Crystal & Space group & Case & Theory & Remark & Result \\
\hline
C & Fd-3m & Li on C's site, charge -1, spin 1, about Cs symmetry, nucleus: C with 4 C at 1.53 to 1.55 Å, 2.38 Å from the atom with the most spin, mean of 4 alike & HSE06 & - & isotropic ¹³C hyperfine coupling constant 14.1 MHz; axial component b of the carbon-13 hyperfine tensor (A∥ = a + 2b) 2.40 MHz; Voronoi spin population of the atom 0.035 electrons; s-orbital spin population in the atom's PAW sphere 0.004 electrons; PAW-sphere p spin population of the atom 0.023 electrons \\
3C-carborundum & - & B$_{C}$-B$_{Si}$ associate, 3C polytype, charge -1, spin 1/2, about C3v symmetry, nucleus: C with 4 Si at 1.88 to 1.90 Å, 6.09 Å from the atom with the most spin, mean of 3 alike & DD-PBE0 on HSE06 geometries & - & isotropic ¹³C hyperfine coupling constant 6.02 MHz; axial component b of the carbon-13 hyperfine tensor (A∥ = a + 2b) 1.26 MHz; Voronoi spin population of the atom 0.011 electrons \\
monoclinic HfO2 & P21/c & C on O's site next to S on O's site, charge -1, spin 1/2, on the O site with 4 Hf at a mean 2.20 Å and the O site with 3 Hf at a mean 2.08 Å, about C1 symmetry, nucleus: C with 4 Hf at 2.17 to 2.26 Å and 1 S at 2.39 Å, part of the defect and with the most spin & DD-PBE0 on HSE06 geometries & this charge is never the stable one & isotropic ¹³C hyperfine coupling constant 46.3 MHz; axial component b of the carbon-13 hyperfine tensor (A∥ = a + 2b) 45.1 MHz; Voronoi spin population of the atom 0.497 electrons \\